First-principles data

According to DFT-PBEsol, a foreign Mn atom on the (111) crystal face of Cu (Fm-3m, #225) (unreconstructed stepped (332) surface, 11.7 Å wide terraces, close-packed B steps with triangular microfacets, one first-layer Cu at the terrace center replaced by Mn every 7.6 Å parallel to the step) has a height relative to the unrelaxed terrace of 0.11 Å and a shortest Mn-Cu interatomic distance of 2.53 Å.